We ran r2SCAN on r2SCAN+rVV10 geometries on a free-standing (110) film of 7 cation layers cut from tetragonal (P42/nmc) HfO2 (indexed on a 3.6 × 3.6 × 5.2 Å cell, bare, held to its symmetry) (remark: not checked against measurements; keeps its phase only while its symmetry is held) and found that its surface energy per unit area (mean of both faces) is 1.93 J/m², its ΔE vs. bulk monoclinic (P21/c) is 595.8 meV per cation and its magnitude of the vacuum-level step across the film is 0.00 eV.